DFT results

Sr2Pd4AuGe3 (P-4m2) | r2SCAN | nearest neighbours (Pd–Ge) 2.45 Å | nearest neighbours (Pd–Au) 2.67 Å | nearest neighbours (Sr–Pd) 3.29 Å
FrAgS (Cmcm) | r²SCAN+rVV10 | hole mass (along a) 0.77 m_e | hole mass (along c) 0.96 m_e | hole mass (along b) 5.9 m_e
Ac4GaCl5 (Immm) | r²SCAN+rVV10 | states at Fermi level with spin-orbit coupling 0.42 per eV per atom
HgRb₄F₆ (#167) | r2SCAN | energy of formation -2.57 eV/atom
U₃Cs₄Si₄O₁₇ (#8) | HSE06 | sizes of the largest moments within atomic spheres (U) 1.67 μB
LiAg5Br8 (I-4) | r²SCAN+rVV10 | resistivity times mean free path along worst axis 85.6 ×10⁻¹⁶ Ω m²
FeNa₂AtO₆ (#14) | r²SCAN+U | field gradient Vzz (At) 4.13 ×10²¹ V/m² | field gradient's asymmetry (At) 0.42
NiP₂O₇ (#4) | r²SCAN+U | electrons per atom (filled shells, Ni 3d) 7.9 | band centre from the valence band top (filled shells, Ni 3d) -3.90 eV | electrons per atom (filled shells, P 3p) 1.1 | band centre from the valence band top (filled shells, P 3p) -5.25 eV | electrons per atom (filled shells, O 2p) 4.9 | band centre from the valence band top (filled shells, O 2p) -2.93 eV
CuPdZr (#107) | r2SCAN | bulk modulus 153 GPa
Ho5PdBi2 (Pnma) | r²SCAN+rVV10 | mean Bader basin volume (Ho) 20.4 Å³ | mean Bader basin volume (Pd) 34.7 Å³ | mean Bader basin volume (Bi) 40.2 Å³
AuPt₅Mg₂ (#55) | r2SCAN | resistivity times mean free path along worst axis 12.4 ×10⁻¹⁶ Ω m²
SnTi₂La (#63) | r2SCAN | states at the Fermi level 0.50 per eV per atom
TaCrSi4 (C2/m) | r2SCAN | unscreened plasma energy of free electrons 3.81 eV | least unscreened plasma energy over polarisations 2.76 eV | lowest plasmon 21.30 eV | sunlight absorbed by an opaque piece 52 % | daylight through a 10 nm film 19 % | width of hyperbolic range 0.00 eV
C₂₄H₃₈N₄NiO₄P₂S₄ (#2) | r²SCAN+rVV10 | electron density of states mass 6.2 m_e | effective density of conduction states at 300 K 3.9e+20 per cm³ | distance to the next conduction band of its spin 1.01 eV | distance to the conduction bottom of the other spin 0.02 eV | hole mass 33 m_e | hole density of states mass 5.9 m_e
Ga₂PtCa (#63) | r2SCAN | mean Bader basin volume (Ca) 13.3 Å³ | mean Bader basin volume (Pt) 25.9 Å³ | mean Bader basin volume (Ga) 18.5 Å³
FeLi₂GeO₄ (#31) | r²SCAN+U | net moment 0.00 μB/atom
Cu₂S₃O₁₂ (#15) | r2SCAN | field gradient Vzz (Cu) -20.2 ×10²¹ V/m² | field gradient's asymmetry (Cu) 0.05 | quadrupole coupling size (Cu) 107 MHz | highest NQR line (Cu) 53.7 MHz
C₈H₈CdN₄S₂ (#15) | r²SCAN+rVV10 shifted to the HSE06 gap | refractive index at long wavelengths 1.87 | electronic permittivity 3.48 | refractive index at 589 nm 1.92 | birefringence at long wavelengths 0.446 | birefringence at 589 nm 0.500 | Abbe number 22
C₄H₁₀Cl₂GaN (#14) | r²SCAN+rVV10 | electron mass (at 12° from a) 0.62 m_e | electron mass (at 12° from the normal to the ab plane) 0.81 m_e | electron mass (along b) 0.99 m_e
Ir₃RuY₂Ge₄ (#115) | r2SCAN | mean interband ε2 from 800 to 2500 nm 32
Cu3Ti3NbO12 (R-3) | r2SCAN | mean Bader basin volume (Cu) 8.9 Å³ | mean Bader basin volume (Ti) 6.9 Å³ | mean Bader basin volume (Nb) 8.9 Å³ | mean Bader basin volume (O) 11.9 Å³
CdNaRbCl₄ (#11) | r²SCAN+rVV10 | electrons per atom (filled shells, Rb 4p) 6.0 | band centre from the valence band top (filled shells, Rb 4p) -8.67 eV | electrons per atom (filled shells, Cd 4d) 10 | band centre from the valence band top (filled shells, Cd 4d) -6.55 eV | electrons per atom (filled shells, Cl 3p) 5.7 | band centre from the valence band top (filled shells, Cl 3p) -1.12 eV
FeTi₃N (#63) | r2SCAN | nearest neighbours (Ti–N) 2.09 Å | nearest neighbours (Ti–Fe) 2.43 Å
RuHfGe (#189) | r2SCAN | nearest neighbours (Ru–Ge) 2.49 Å | nearest neighbours (Hf–Ge) 2.75 Å